DFT results

- Li2SiTeSe2 (Cmc21): the study of doping limits (r2SCAN+rVV10, against HSE06's band edges) p-type pinning level E_pin − E_VBM 0.62 eV, E_CBM − E_pin for n-type doping 0.70 eV, lower of the two doping limits, each measured into the gap from its band edge 0.62 eV
- Ca2GaSbO6 (P2_1/c): HSE06 theoretical bandgap energy 4.37 eV
- Mn12Ge11SiO36 (P1): HSE06 (remark: the magnetic order is undecided) net magnetization 0.00 μB/atom
- Ta3PbC2S2 (0001) (P6_3/mmc): r²SCAN surface energy γ 0.29 J/m^2
- Ba7Ca(O2)8 (I-42m): HSE06 theoretical bandgap energy 4.13 eV
- Gd8AgGa7O24 (P21/m): r²SCAN (remark: the magnetic order is undecided) net magnetization 0.00 μB/atom
- ErCuOS (R-3m): HSE06 (remark: 4f levels left out) theoretical bandgap energy 2.72 eV
- LuHfTaO6 (Pna2_1): HSE06 theoretical bandgap energy 6.01 eV
- MgNiSi2O6 (P2_1/c): r2SCAN+U G 76 GPa, Young's modulus 189 GPa
- TiV2MoO10 (P2_1): r2SCAN+U ρ_calc 3.15 g/cm3, formation energy ΔEcp relative to the most competing phases 14 meV per atom
- Sr3Zr2O6 (Cmc2_1): r²SCAN net magnetization 0.00 μB/atom
- CoGeO4 (I41md): r²SCAN ΔEf -1.43 eV/atom
- cinnabar-type HgSe (P3121), interstitial H: r2SCAN+rVV10, against HSE06's band edges defect donor level below the conduction band edge 0.11 eV, EA − EV 1.31 eV, depth ΔE of the deepest defect level from the closer of Ec and Ev 0.11 eV, formation energy of H_i⁺ at the VBM 0.49 eV
- NaNbB2O6 (Cmc2_1): r²SCAN ρ_calc 2.33 g/cm3, formation energy ΔEcp relative to the most competing phases 57 meV per atom, E_coh 6.31 eV/atom
- Be7PbGe8P16 (P-4): r2SCANh mean atomic volume 18.2 Å³ per atom
- ScZr2Au2 (I4/mmm): r²SCAN ΔEf -0.60 eV/atom